DFT results

Q: What does r2SCAN+rVV10 give for a surface N atom (bonded to H and 3 Ti, and to Al of the adsorbate; donating an H bond to N; 0.2 Å above the adsorbate-free surface's top heavy atom) beside intact adsorbed AlEt3 on (111) face of TiN with NH filling all positions of the missing next nitrogen layer (coverage 1.08 per nm²) (remark: an idealized termination)?
A: The N–H bond length is 1.04 Å, the shortest N–Ti bond length is 2.11 Å, the N-Ti bond length (max) is 2.24 Å, the N–Al(ads) bond length is 2.04 Å and the H···N hydrogen-bond length (as donor) is 2.11 Å.

Q: What does r2SCAN+rVV10 give for a surface N atom (bonded to H and Si, and to V of the adsorbate; donating an H bond to N; level with the adsorbate-free surface's top heavy atom) beside the adsorbed product of the step N-H* + VO(OiPr)3 → N-VO(OiPr)2* + iPrOH on (0001) face of beta-Si$_3$N$_4$ bearing 6.0 NH$_2$ and 6.0 NH species per square nanometre (coverage 0.67 per nm²) (remark: the product may have lower forms)?
A: The N–H bond length is 1.02 Å, the N–Si bond length is 1.74 Å, the N–V(ads) bond length is 1.83 Å and the H···N hydrogen-bond length (as donor) is 1.96 Å.

Q: What does r2SCAN+rVV10 give for an N atom (in C8H26N4Zr; bonded to H, 2 C and Zr; donating an H bond to O; one of 2 alike) of reacted Zr(NMe2)4 (turned into C8H26N4Zr (with H2 from the slab, on O)) on hydroxyl-terminated monoclinic HfO$_2$ ($\bar{1}$11) (terminal OH: 2.3 nm⁻², bridging OH: 2.3 nm⁻², H$_2$O: 2.3 nm⁻²) (coverage 0.76 per nm²) (remark: other products may be lower)?
A: The N–H bond length is 1.05 Å, the N–C bond length is 1.47 Å, the N–Zr bond length is 2.38 Å, the H···O hydrogen-bond length (as donor) is 1.69 Å and the height relative to the topmost heavy atom of the surface before adsorption is 1.8 Å.

Q: What does r2SCAN+rVV10 give for an N atom (bonded to 3 H, and to W of the surface) of intact adsorbed NH3 on clean W(110) (coverage 0.88 per nm²)?
A: The N–H bond length is 1.02 Å, the r(N_ads–W_surf) is 2.27 Å and the height relative to the topmost heavy atom of the surface before adsorption is 2.4 Å.